Calculated properties

| Crystal | Space group | Case | Theory | Remark | Result |
|---|---|---|---|---|---|
| a-In-Ga-O (cation ratio In:Ga = 3:1) | - | O atom (neighbours Ga at 1.83 Å (which has 5 O), Ga at 1.99 Å (6 O), In at 2.14 Å (5 O), In at 2.36 Å (5 O); 2.85 Å from the defect) at an O vacancy (charge 0; the missing O was bonded to 4 In; nearest metals In at 1.7 Å, In at 2.3 Å, In at 2.6 Å, In at 2.7 Å and Ga at 2.9 Å) | HSE06 on r2SCAN geometries | such values missed their lab check; a learned potential made the glass; it may ionize in a larger cell | NQCC C_Q for ¹⁷O 3.03 MHz; electric field gradient asymmetry parameter 0.25 |
| H diffusion along the coincidence interface of Ir(111) with Ta-terminated WC-type TaN(0001) | - | matched at 16:13 surface cells, rotated by 13.9°, TaN strained by 2.7% and 2.7% | r2SCAN | this method missed its lab check; an idealized interface | H_i migration barrier, [-101] direction 1.25 eV; H_i migration barrier, [1-21] direction 1.25 eV |
| otherwise H-covered Si(001)-2×1 | - | reaction GeCl3* + H* → GeCl2* + HCl(g) (elimination from an adsorbed fragment; the group's Cl leaves with the other site's H) at neighbouring atoms of two dimers in one row (Ge-GeCl3 and Ge-H), 2.36 nm² cell | transition-state theory on RPBE//r2SCAN+rVV10 | not checked against measurements; its electronic state is in doubt; the products lie above the transition state | log₁₀ k at 400 °C (barrier crossing, k in s⁻¹) 0.8; log₁₀ k at 600 °C (barrier crossing, k in s⁻¹) 3.9; log₁₀ k at 800 °C (barrier crossing, k in s⁻¹) 5.9; log₁₀ k at 1000 °C (barrier crossing, k in s⁻¹) 7.2 |
| Ga$_{2}$O$_{3}$ (amorphous) | - | O atom (bonded to 3 Ga; 2.73 Å from the defect) at an O vacancy holding one H (charge +1; as H on metal; the missing O was bonded to 3 Ga; nearest metals Ga at 1.6 Å, Ga at 2.8 Å, Ga at 3.0 Å, Ga at 3.1 Å and Ga at 3.3 Å) | r2SCAN | not checked against measurements; a learned potential made the glass; without the cell's charged background, about 0.2 eV higher per unit of positive charge; with the core hole its sign may differ | initial-state O 1s binding energy relative to the average for oxygen in the defect-free film 0.36 eV; O 1s binding energy shift in the initial-state approximation, relative to the same atom without the defect -0.14 eV |
| amorphous In-Zn oxide (In:Zn = 5:1) | - | O atom (bonded to 4 In; 3.22 Å from the defect) at an O vacancy holding one H (charge -1; as H on metal; the missing O was bonded to 3 In; nearest metals In at 1.7 Å, In at 1.9 Å, In at 2.3 Å, Zn at 3.0 Å and In at 3.8 Å) | r2SCAN | not checked against measurements; a learned potential made the glass; it may ionize in a larger cell; metals trap two of the electrons, and in HSE06 such forms are almost never as stable as charge +1; without the cell's charged background, about 0.2 eV higher per unit of positive charge; with the core hole its sign may differ | initial-state O 1s binding energy relative to the average for oxygen in the defect-free film -0.02 eV; O 1s binding energy shift in the initial-state approximation, relative to the same atom without the defect -0.18 eV |
| splitting of surface-bound N$_{2}$H$_{4}$ into 2 surface-bound NH$_{2}$ fragments on ruthenium(0001) with a pre-existing oxygen coverage of 5.9 atoms per nm² | - | simulation cell of 1.02 nm² in the surface plane | r2SCAN+rVV10//rev-vdW-DF2 | the same calculation in rev-vdW-DF2 missed its lab check on clean surfaces' barriers | E$_{a}$ from the adsorbed reactant 0.51 eV; E$_{a}$ of the reverse step, with the products adsorbed apart as the reference 1.55 eV; transition-state destabilisation relative to the clean surface, both energies referenced to the gas (positive = less stable) 0.03 eV |
| diamond cubic silicon | #227 | substitutional gallium paired with substitutional gold, charge -1, spin 1/2, about Cs symmetry, nucleus: Si with 4 Si at 2.32 to 2.36 Å, 4.69 Å from the atom with the most spin, mean of 2 alike | DD-PBE0 on HSE06 geometries | - | Voronoi spin population of the atom 0.016 electrons |
| oxygen interstitial in an amorphous Ta$_{2}$O$_{5}$ capacitor stack with TiN(001) electrodes and 5.2 additional O atoms per nm² | - | 8.7 Å from the electrode surface plane at interface 1, inside amorphous Ta$_{2}$O$_{5}$, 8.6×10¹³ cm⁻² | r2SCAN | one site in one model; includes a wider rearrangement of the stack; a lone defect's would differ; only one void was searched; not checked against measurements | defect formation energy for electrons exchanged with the electrode Fermi level, with respect to O$_{2}$ molecules -2.85 eV |
| diamond-cubic germanium | #227 | substitutional niobium, 1E20 defects/cm3 of charge +1, Nb shifted off its lattice site (interstitial-like, adjacent vacancy), no phonon scattering by carriers, single-mode RTA, 300 K | HSE06 (partly with r2SCAN force constants) + T-matrix and Boltzmann transport | the same calculation in r2SCAN missed its lab check on dopants that give free carriers; rough, as its electronic state depends on the k-points; the force constants are rough | phonon frequency at 50% thermal conductivity accumulation 0.85 THz; mean free path below which phonons carry 50% of the heat 1700 nm |
| clean Si(001)-2×1 with +3.0% in-plane biaxial strain | - | reaction Sb (adatom) + Si (top layer) → Sb (top layer) + Si (adatom) (an adatom's exchange into the top layer), 2.51 nm² slab cell | rev-vdW-DF2//r2SCAN+rVV10 | not checked against measurements; a bare dimer is flat rather than buckled in some state; a structure isn't fully relaxed; its electronic state is in doubt; on this stretched face a flat dimer may be lower | net energy change on reaction, ΔE 0.23 eV |
| amorphous In-Ga-Zn-O (In:Ga:Zn = 1:4:1) | - | O atom (of a hydroxyl; neighbours Ga at 1.85 Å (which has 4 O), Ga at 2.10 Å (5 O), In at 2.37 Å (5 O); H at 1.014 Å; 1.01 Å from the defect) at interstitial H (charge -1; as a hydroxyl; nearest metals Ga at 2.2 Å, Ga at 2.7 Å, Ga at 2.7 Å, Ga at 2.8 Å and In at 3.0 Å) | r2SCAN ΔSCF | a learned potential made the glass; metals trap two of the electrons, and in HSE06 such forms are almost never as stable as charge +1; includes a lasting rearrangement of the glass; without the cell's charged background, about 0.2 eV higher per unit of positive charge | ΔE$_{B}$(O 1s) with respect to the pristine-film O average 0.55 eV |
| antipolar orthorhombic (Pbca) Hf0.5Zr0.5O2 with Ce on 12.5% of the cation sites | - | clamped to the polar phase's (111) plane at -2% biaxial strain, in its own lowest orientation, one quasi-random Hf14Zr14Ce4O64 cell | HSE06 on r2SCAN+rVV10 geometries | not checked against measurements | highest occupied energy level vs. that of the ferroelectric Pca2_1 film, aligned on the anions -0.12 eV; CBM position referenced to the CBM of the polar Pca21 film, using anion alignment -0.02 eV |
| the reaction SiH3Cl* → SiH2Cl* + H* on Si-terminated tetragonal WSi2(112) precovered with 12.9 O per nm² | - | 1.24 nm² cell | harmonic transition-state theory on rev-vdW-DF2 | this method missed its lab check on clean surfaces' barriers; the surface itself rearranges; it may split as it lands; may include a further rebuilding of the surface | log10(k$_{1}$/s⁻¹), forward step, T = 200 °C -0.5; log10(k$_{1}$/s⁻¹), forward step, T = 300 °C 1.7; log10(k$_{1}$/s⁻¹), forward step, T = 400 °C 3.3 |
| Al-substituted Zn$_{2}$SnO$_{4}$ (P$_{4122}$) (3.12% Zn-site substitution, [Al] = 7.7×10²⁰ cm⁻³) | - | neutral dopant in a periodic supercell, site coordinated by 6 O, undoped r2SCAN lattice parameters, without SOC | r2SCAN | not checked against measurements | doped-to-undoped band velocity ratio at the Fermi surface, corrected for supercell band folding 0.99; unfolded spectral weight at the Fermi level 99 %; fraction of the band's weight on aluminum at the Fermi surface 0.4 %; projected weight of the undoped band on the atom to be replaced, at the Fermi surface 0.6 % |
| B_1 on Al(111) | - | - | r2SCAN+rVV10 | - | d$_{TS}$(ad–Al), shortest, lowest-barrier hop 2.06 Å; vertical distance above the clean surface's outermost atom at the saddle of the minimum-barrier hop 1.14 Å; adatom local spin magnetic moment, magnitude, by Hirshfeld analysis at the saddle of the minimum-barrier hop 0.00 μB |
| gas-phase ligand-exchange intermediate (reactants AlF$_{3}$ + BBr$_{3}$, products AlBrF$_{2}$ + BBr$_{2}$F) | - | S = 0, new bonds formed and old bonds not yet broken | PBE0-D3(BJ)//ωB97X-D3(BJ) | not checked against measurements | enthalpy at 298 K with respect to the infinitely separated reactants -72.5 kJ mol⁻¹ |
| bulk InN (P63mc) in which silicon occupies 6.25% of the indium positions (impurity density 2.0×10²¹ cm⁻³) | - | neutral dopants in a periodic supercell, undoped r2SCAN lattice parameters, without SOC | HSE06 on r2SCAN geometries | this method missed its lab check | computed Δ(E$_{C}$ − E$_{V}$) on doping for the host-like band edges -0.228 eV |
| isolated slab with 6 metal-atom layers built from bulk ferroelectric Pca21 Hf$_{0.5}$Zr$_{0.5}$O$_{2}$ in the (101) orientation | - | polarization along c, alternating Hf and Zr planes, 1×2 supercell, 1 O²⁻ moved from the negative to the positive surface per 74 Å² cell | r2SCAN+rVV10 | not checked against measurements | surface stress τ transverse to the 5.04 Å unit-cell edge (τ > 0 tensile) 4.60 N/m; magnitude of the surface shear stress along the 5.04 Å cell edge 0.25 N/m |
| reaction CH$_{3}$C(O)OOH + SiF$_{3}$(AsH$_{2}$) → CH$_{3}$COOH + SiF$_{3}$(OAsH$_{2}$) in aqueous solution | - | in pure water, 1 M undissociated molecules, continuum solvation only | LC-ωPBE-D3(BJ)/SMD//B3LYP-D4 | checked against only a few measurements | Δ$_{r}$G(25 °C) -387.8 kJ mol⁻¹ |
| CHCHN adsorbed on the Co/Si termination of CoSi$_{2}$(110) | - | - | r2SCAN+rVV10//rev-vdW-DF2 | the same calculation in rev-vdW-DF2 missed its lab check | ΔE$_{f}$ (vs. CH$_{4}$(g), NH$_{3}$(g), H$_{2}$(g)) 2.09 eV |
| SiH3Cl adsorbed on Si-terminated Mo3Si(110) precovered with 7.4 Br per nm² | - | 1.35 nm² cell | rev-vdW-DF2 | a rough estimate, and no saddle | barrier to passage of the molecule through the surface layer, measured from the gas phase 0.62 eV |
| protonolysis reaction VCl$_{4}$ + (CH$_{3}$)$_{3}$CNH$_{2}$ → V((CH$_{3}$)$_{3}$CNH)Cl$_{3}$ + HCl in the gas phase | - | - | ωB97X-D3(BJ) | - | Δ$_{r}$S(298 K, 1 bar) -10.0 J/(mol K); ΔZPVE from reactants to products -12.6 kJ mol⁻¹ |
| interfacial W replacing Al in the CSL-matched NiAl(110)/AlN(000-1) interface with N-terminated wurtzite AlN | - | substituting for Al 2.8 Å from the interface plane, one solute atom per 0.93 nm², matched at 8:11 surface cells, rotated by 12.4°, AlN strained by 3.7% and -2.7% | r2SCAN | not checked against measurements; an idealized interface, with no sites tried inside the AlN | energy change on moving the solute from a substitutional site in bulk NiAl to the segregation site -0.38 eV |
| As-site-doped InAs (F-43m) with 5.6×10²⁰ P atoms per cm³ (3.12% of that sublattice) | - | periodically repeated neutral dopants, r2SCAN+rVV10 lattice constants of the pristine host, site symmetry -43m | r2SCAN | not checked against measurements | interatomic distance from P averaged over its first nearest neighbors (1NN) 2.571 Å; P off-center displacement 0.00 Å; mean radius R$_{1}$ of the replaced atom's first coordination shell in the dopant-free host 2.634 Å |